formula & symmetry & system & functional & remark & result \\
\hline
TaW3Se8 & Pmm2 & Bi substituting for Se (site 2 of 4), 12.5% Bi & rev-vdW-DF2 & - & near-Fermi-level density of states (DOS, window half-width ≈ 0.4 eV) 0.251 states/eV per atom \\
cubic MgAl2 & #227 & neutral V_Al, 48-atom supercell & PBEsol & - & near-Fermi-level density of states (DOS, window half-width ≈ 0.4 eV) 0.435 states/eV per atom \\
monoclinic Pt2Te3 & #12 & - & PBEsol & - & near-Fermi-level density of states (DOS, window half-width ≈ 0.4 eV) 0.307 states/eV per atom \\
orthorhombic Cu6SnGe & #25 & - & r2SCAN & - & near-Fermi-level density of states (DOS, window half-width ≈ 0.4 eV) 0.246 states/eV per atom \\
bcc Sn & Im-3m & - & r2SCAN & doubtful & near-Fermi-level density of states (DOS, window half-width ≈ 0.4 eV) 0.513 states/eV per atom \\
orthorhombic HfTi2Ta3N6 & #25 & - & LDA & - & near-Fermi-level density of states (DOS, window half-width ≈ 0.4 eV) 0.420 states/eV per atom \\
tetragonal Si3C & #115 & neutral V_Si (next to 2 C), 32-atom supercell & PBE & - & near-Fermi-level density of states (DOS, window half-width ≈ 0.4 eV) 0.205 states/eV per atom \\
Ta4Nb2N3 & Cm & - & r2SCAN & - & near-Fermi-level density of states (DOS, window half-width ≈ 0.4 eV) 0.359 states/eV per atom \\
orthorhombic TiNbGe4 & #22 & - & r2SCAN & - & near-Fermi-level density of states (DOS, window half-width ≈ 0.4 eV) 0.329 states/eV per atom \\
hexagonal BaFeNiAl9 & #187 & neutral Ni_i, 24-atom supercell & PBE & - & near-Fermi-level density of states (DOS, window half-width ≈ 0.4 eV) 0.306 states/eV per atom \\
trigonal TaNbVN3 & #156 & - & revTPSS & - & near-Fermi-level density of states (DOS, window half-width ≈ 0.4 eV) 0.133 states/eV per atom \\
trigonal Ti3Mo3C4Si2 & #156 & - & PBEsol & - & near-Fermi-level density of states (DOS, window half-width ≈ 0.4 eV) 0.490 states/eV per atom \\
HfTaC2 & P4/mmm & O substituting for C (next to 2 Hf and 4 Ta), 1 in 16 & AM05 & - & near-Fermi-level density of states (DOS, window half-width ≈ 0.4 eV) 0.259 states/eV per atom \\
C15 ZrZn2 & #227 & - & PBEsol & doubtful & near-Fermi-level density of states (DOS, window half-width ≈ 0.4 eV) 0.941 states/eV per atom \\
hP12-WB2 & #194 & O_B (site 3 of 3), site fraction 1/32 & PBEsol & - & near-Fermi-level density of states (DOS, window half-width ≈ 0.4 eV) 0.308 states/eV per atom \\
ScTiN2 & R-3m & neutral N vacancy, 28-atom cell & PW91 & - & near-Fermi-level density of states (DOS, window half-width ≈ 0.4 eV) 0.304 states/eV per atom \\
hexagonal HfZrN2 & #187 & - & PBE & doubtful: the average over energy may be far from the value at the Fermi level itself, and can even change the other way & near-Fermi-level density of states (DOS, window half-width ≈ 0.4 eV) 0.257 states/eV per atom \\
tetragonal HfTiN2 & #123 & C_N (next to 2 Hf and 4 Ti), doped with 25% carbon & LDA & - & near-Fermi-level density of states (DOS, window half-width ≈ 0.4 eV) 0.341 states/eV per atom \\
A15 Ti3Au & - & Hf_Ti, doped with 4.17% hafnium & rSCAN & - & near-Fermi-level density of states (DOS, window half-width ≈ 0.4 eV) 1.012 states/eV per atom \\
tetragonal MnCoNi6 & #123 & - & PBE & - & near-Fermi-level density of states (DOS, window half-width ≈ 0.4 eV) 1.159 states/eV per atom; spin polarization around the Fermi energy -45.37 %; largest local magnetic moment (spin contribution) 3.226 Bohr magnetons \\
monoclinic ThPd4Al8 & #12 & - & r2SCAN & - & near-Fermi-level density of states (DOS, window half-width ≈ 0.4 eV) 0.318 states/eV per atom \\
trigonal GeSi3C3Sn & #156 & neutral V_C (site 1 of 3), 32-atom supercell & PBE & - & near-Fermi-level density of states (DOS, window half-width ≈ 0.4 eV) 0.123 states/eV per atom \\
Pt3PdGeSi3 & Pm & - & PBE & - & near-Fermi-level density of states (DOS, window half-width ≈ 0.4 eV) 0.253 states/eV per atom \\
CeMn2Ge2 & I4/mmm & neutral Ce-on-Mn antisite, 25-atom cell & PBEsol & - & near-Fermi-level density of states (DOS, window half-width ≈ 0.4 eV) 1.561 states/eV per atom; largest local magnetic moment (spin contribution) 1.983 Bohr magnetons \\
SnSi5 & P-3m1 & neutral Si vacancy (site 1 of 5), 36-atom cell & PBEsol & - & near-Fermi-level density of states (DOS, window half-width ≈ 0.4 eV) 0.160 states/eV per atom \\
trigonal SrZn2Sb2 & #164 & neutral V_Sb, 30-atom supercell & PBEsol & - & near-Fermi-level density of states (DOS, window half-width ≈ 0.4 eV) 0.140 states/eV per atom \\
monoclinic BeCd2 & #15 & - & PBE+D3(BJ) & - & near-Fermi-level density of states (DOS, window half-width ≈ 0.4 eV) 0.264 states/eV per atom \\
hexagonal ThCu2H2 & #191 & neutral V_Cu, 30-atom supercell & LDA & - & near-Fermi-level density of states (DOS, window half-width ≈ 0.4 eV) 0.448 states/eV per atom \\
orthorhombic HfTiTe10 & #38 & - & PBE+D3(BJ) & - & near-Fermi-level density of states (DOS, window half-width ≈ 0.4 eV) 0.218 states/eV per atom \\
trigonal SnGeSi & #156 & B_Si (next to 1 Ge and 3 Si), doped with 12.5% boron & r2SCAN & - & near-Fermi-level density of states (DOS, window half-width ≈ 0.4 eV) 0.128 states/eV per atom \\
trigonal Ti2CrCN2 & #164 & B_C, site fraction 1/4 & PBEsol & - & near-Fermi-level density of states (DOS, window half-width ≈ 0.4 eV) 0.358 states/eV per atom; spin polarization around the Fermi energy 9.80 %; M_tot per cell 9.361 Bohr magnetons; largest local magnetic moment (spin contribution) 2.317 Bohr magnetons \\
rhombohedral Nb3CP2 & #155 & neutral O_i, 24-atom supercell & PBE & - & near-Fermi-level density of states (DOS, window half-width ≈ 0.4 eV) 0.466 states/eV per atom \\